We ran r²SCAN on HSE06 geometries on C on Si's site next to Zn on Si's site in diamond cubic Si [Fd-3m] (charge 0, spin 1, about C3v symmetry, nucleus: Si with 4 Si at 2.35 to 2.37 Å, 3.86 Å from the atom with the most spin, mean of 6 alike) (remark: the isotropic part lacks core polarization) and found that its isotropic ²⁹Si hyperfine coupling a is -8.46 MHz and its axial ²⁹Si hyperfine coupling b (A∥ = a + 2b) is -2.40 MHz.